orthorhombic SrCaMgSbP in Cmc21, No. 36 by r2SCAN+rVV10 and r2SCAN => Raman shift Δν̃ of the most intense peak 56 cm^-1, area % of the strongest Raman peak 17, scattering efficiency per unit path length and solid angle of the strongest Raman peak 440 ×10⁻⁹ per cm per sr, total Raman scattering efficiency 2600 ×10⁻⁹ per cm per sr, ⟨ε∞⟩ 7.92